Simulation summary

crystal & space group & method & formation energy from the elements [eV per atom] \\
\hline
Zn$_{2}$CsAsH$_{2}$ & P$\bar{3}$m1 & r²SCAN+rVV10 & -0.22 \\
BiKCs$_{2}$F$_{6}$ & Fm$\bar{3}$m & HSE & -2.71 \\